Computed values

Within SOGGA, SrSF (C2/m) is found to have a volume of 19 Å³ per atom.
Within PBEsol, TiZrGe (#129) is found to have a volume of 18 Å³ per atom.
Within r2SCAN, NbRuIrCu (#47) is found to have a density of 13.15 g/cm³, a mean distance to the nearest neighbour of 2.669 Å, a lattice constant a of 3.618 Å, a lattice constant b of 3.923 Å, a lattice constant c of 4.002 Å and a mean distance from the Cu site to its 12 nearest neighbours of 2.723 Å.
InAl2PSb2 (#156) was studied in WC, where its calculated band gap equals 0.0 eV.
Within PET-OMAD-S (machine-learned potential), TiPd2Zn (P4/mmm) is found to have a volume of 15 Å³ per atom.
Ca2LaNbO6 (R3) (-2% biaxial strain in the (0001) plane) was studied in r2SCAN (remark: without LO-TO splitting), where its highest zone-center phonon equals 737 cm⁻¹.
BaYPd2P2 (P-3m1) was studied in HSE06, where its formation energy equals -1.3 eV per atom.
Within rev-vdW-DF2, SnPtS4 (#164) (uniaxial strain ∥ [1-100]: +3%) is found to have an energy relative to the unstrained cell of 7.357 meV/atom and a uniaxial stress, positive in tension of 3.848 GPa.
Within LDA, InBN2 (#115) (under 1.5 GPa pressure) is found to have a calculated band gap of 0.8 eV.
Cu2InSb2 (#164) was studied in HSE06, where its density of states within about 0.2 eV of the Fermi level equals 0.316 states/eV per atom.
Mo6BGe2 (#162) was studied in PET-MAD-S 1.6 (machine-learned potential), where its formation energy equals 0.3 eV per atom.
Cd3Hg2SeTe4 (I-4m2) was studied in Stillinger-Weber (force field), where its elastic constant C44 equals 21.85 GPa, its Poisson's ratio (Hill average) equals 0.317, its longitudinal speed of sound in a polycrystal equals 3.191 km/s, its transverse speed of sound in a polycrystal equals 1.651 km/s and its elastic Debye temperature equals 172.1 K.
Within r2SCAN, Y6Pt3Al2Ga (#5) is found to have a density of states within about 0.4 eV of the Fermi level of 0.753 states/eV per atom, a highest zone-centre vibration of the computed cell of 296.7 cm⁻¹ and an energy of mixing from Y2PtAl and Y2PtGa in the Amm2 structure of -2.051 meV/atom.
Within PBEsol, Y4Se3S3 (#26) (with the lattice vectors of La4Se3S3) (remark: doubtful) is found to have a static dielectric constant of 33.
Within r2SCAN, CdAlSiN3 (#4) (ε_biax = +1.5% in the (100) plane) is found to have a volume of 12 Å³ per atom.
Ta4SiC (#10) was studied in r2SCAN, where its volume equals 16 Å³ per atom.
NaCaBi (#216) was studied in PBEsol, where its electron effective mass equals 0.12 electron masses.
Hg2Al3GaSe4 (#8) was studied in HSE06 (remark: doubtful: it includes the strain energy of another functional's geometry), where its energy of mixing from HgGa2Se2 and HgAl2Se2 in the C2/m structure equals -4.595 meV/atom.
Al5P2As2Sb (#119) was studied in LDA (remark: doubtful), where its hole mass (harmonic mean over directions) equals 0.422 m_e.
CaBr2 (Fm-3m) was studied in PBEsol, where its bulk modulus equals 36 GPa.
K2SnGeBr6 (R3) was studied in PBEsol, where its hole mass (harmonic mean over directions) equals 0.138 m_e.
monoclinic InSe (sheared by +2.25% between the [010] and [100] axes) was studied in r2SCAN+D4, where its calculated smallest direct gap equals 1.607 eV. When unstrained InSe (rhombohedral, R3m) is measured, the smallest direct gap is 1.35 eV.
TaSb2 (#71) was studied in r2SCAN+SOC (remark: doubtful: it includes the strain energy of another functional's geometry), where its formation energy equals 0.5 eV per atom.
MoNi6In (P4/mmm) was studied in PBEsol, where its phonon-limited resistivity at 300 K equals 43 μΩ cm.